DFT results

| Compound | System | Functional | Remark | Result |
|---|---|---|---|---|
| an adlayer of SiF on Si-terminated tetragonal WSi2(112) | 1.24 nm² cell | optB88-vdW//rev-vdW-DF2 | not checked against measurements; the surface itself rearranges | mean formation energy per adsorbate (4.8 per nm², against HF(g), SiH4(g) and H2(g)) -1.37 eV; mean formation energy per adsorbate (8.0 per nm², against HF(g), SiH4(g) and H2(g)) -1.34 eV; mean formation energy per adsorbate (11.3 per nm², against HF(g), SiH4(g) and H2(g)) -1.20 eV |
| reaction VF$_5$(g) + e⁻ → VF$_4$⁺(g) + F(g) + 2e⁻ | - | ωB97M-V//ωB97X-D3(BJ) | not checked against measurements | thermochemical threshold energy at 0 K 13.12 eV |
| H interstitial in 4:1:1 (In:Ga:Zn) amorphous In-Ga-Zn oxide | q = -1, d(H–Zn) = 1.61 Å, d(H–In) = 1.82 Å, d$_{min}$(H···O) = 2.24 Å | r²SCAN | a learned potential made the glass; this method's wavenumbers just missed their lab check | highest harmonic wavenumber of H 1702 cm-1; Bader charge of H -0.36 e |
| clean Si(001)-(2×1) with a single subsurface P dopant atom just under the site | reaction BH3(g) → BH2* + H* (dissociative adsorption) at the two atoms of one dimer (bare Si and bare Si), 2.36 nm² surface cell | RPBE//r2SCAN+rVV10 | r2SCAN+rVV10 missed its lab check on barriers; a higher saddle may lie on the way; the saddle covers only a later part of the step | activation barrier (from the start of the path) 0.06 eV; transition-state energy (relative to the separated reactants) -1.51 eV; reverse barrier 0.09 eV |